{"formula": "Ba3SrAu2O4I2", "sg": "Cm", "xc": "HSEsol", "calculated band gap [eV]": 3.36}